{"formula": "T-phase (P42/nmc) HfO2 (112) film with 8 layers of metal ions and vacuum on both sides", "case": "H2O adsorbed on both surfaces at 2 per 36 Å² each, indexed to lattice parameters 3.6, 3.6 and 5.2 Å", "xc": "LDA on r²SCAN+rVV10 geometries", "remark": "not checked against measurements", "energy of the crystal that it was cut from relative to the bulk monoclinic (P21/c) phase [meV per cation]": 114.6}
{"formula": "slab model of the orthorhombic Pca21 ZrO2 (111) surface (free-standing, 5 cation layers)", "case": "polar c axis, 1 O replaced with F (2 F per O) on each face of a 46 Å² surface cell", "xc": "r²SCAN+rVV10", "remark": "not checked against measurements", "energy of the crystal that it was cut from relative to the bulk monoclinic (P21/c) phase [meV per cation]": 34.8}
{"formula": "a free-standing (101) film of 8 cation layers cut from polar orthorhombic (Pca21) Hf0.5Zr0.5O2", "case": "polar axis c, Hf and Zr in alternate planes, with 3 H2O taken up on each face per 37 Å² cell", "xc": "one-shot HSE06 on r²SCAN+rVV10 orbitals and geometries", "remark": "not checked against measurements", "energy of the crystal that it was cut from relative to the bulk monoclinic (P21/c) phase [meV per cation]": 66.1}